With r2SCAN+rVV10, we obtain for CuAu-I AlInAs2 a bulk elastic modulus of 69 GPa.
Calculations on Ti2Hf3B8Sb (P-6m2, no. 187) with r2SCAN yield a magnetic moment of 0.00 μ_B/atom.
Calculations on Sn2Ru4TiZr (P4/mmm, no. 123) (temperature: 300) with Boltzmann equation in r2SCAN+rVV10 yield an average phonon linewidth-to-frequency ratio at 300 K from the Boltzmann transport equation with r2SCAN of 0.26 % and a r2SCAN BTE coherent share of κ_lat at 300 K of 0.86 %.
Calculations on a (118)-oriented surface of Be4ZnSe5 (I-4m2, no. 119) with r2SCAN yield a surface energy of 0.65 J/m².